1. gaseous tBu-dad, name: 1,4-di-tert-butyl-1,4-diazabutadiene: ωB97M-V//ωB97X-D3(BJ) N 2p share of the extra electron's orbital in the relaxed anion 56 %, C 2p share of the extra electron's orbital in the relaxed anion 40 %, root-mean-square radius of the extra electron's orbital in the relaxed anion 2.1 Å
2. gaseous GeCl(NMe2)2, name: chlorobis(dimethylamido)germanium: ωB97M-V//ωB97X-D3(BJ) N 2p share of the extra electron's orbital in the relaxed anion 43 %, Ge 4p share of the extra electron's orbital in the relaxed anion 22 %, Ge 4s share of the extra electron's orbital in the relaxed anion 14 %, H 1s share of the extra electron's orbital in the relaxed anion 9 %, Cl 3p share of the extra electron's orbital in the relaxed anion 5 %, root-mean-square radius of the extra electron's orbital in the relaxed anion 2.1 Å
3. gaseous Ir(CO)3(NO), name: tricarbonyl(nitrosyl)iridium: ωB97M-V//ωB97X-D3(BJ) N 2p share of the extra electron's orbital in the relaxed anion 48 %, O 2p share of the extra electron's orbital in the relaxed anion 36 %, C 2p share of the extra electron's orbital in the relaxed anion 7 %, Ir 5d share of the extra electron's orbital in the relaxed anion 4 %, root-mean-square radius of the extra electron's orbital in the relaxed anion 1.7 Å
4. gaseous HN3, name: hydrazoic acid: ωB97M-V//ωB97X-D3(BJ) (remark: the ion is at best metastable) N 2p share of the extra electron's orbital in the relaxed anion 86 %, N 2s share of the extra electron's orbital in the relaxed anion 6 %, share of the extra electron's orbital in the relaxed anion that lies outside the free atoms' occupied shells 8 %, root-mean-square radius of the extra electron's orbital in the relaxed anion 1.6 Å